Simulation summary

With HSE06, we obtain for Ru on Ti's site in tetragonal SrTiO3 (I4/mcm) (charge +2, spin 1, about C1 symmetry, nucleus: Ti with 6 O at 1.88 to 2.01 Å, 3.93 Å from the atom with the most spin) (remark: hardly checked against measurements for such a metal; some of the distortion may be the host's own) an isotropic part of the ⁴⁷Ti hyperfine tensor of 0.65 MHz and an axial component of the ⁴⁷Ti hyperfine tensor, (A∥ − a_iso)/2 of -0.01 MHz.

Calculations on Si on Al's site next to Ti on Al's site in wurtzite AlN (P63mc) (charge 0, spin 1, about C1 symmetry, nucleus: Ti with 4 N at 2.06 to 2.18 Å, part of the defect and with the most spin) with DD-PBE0 on HSE06 geometries (remark: transition-metal guests' couplings missed their lab check; much of the isotropic part may be the PAW potential's error; the orbital term is left out, and may be large) yield an isotropic part of the ⁴⁷Ti hyperfine tensor of 31.1 MHz.

With DD-PBE0 on HSE06 geometries, we obtain for Ga on Ti's site next to a vacancy of O in rutile TiO2 (P42/mnm) (charge +2, spin 1/2, about C1 symmetry, nucleus: Ti with 6 O at 1.80 to 2.18 Å, 2.18 Å from the atom with the most spin) an isotropic part of the ⁴⁷Ti hyperfine tensor of 2.42 MHz, an axial component of the ⁴⁷Ti hyperfine tensor, (A∥ − a_iso)/2 of 0.14 MHz, a nuclear quadrupole coupling constant CQ of ⁴⁷Ti of -19.3 MHz and a net spin within the atom's Voronoi cell of -0.014 electrons.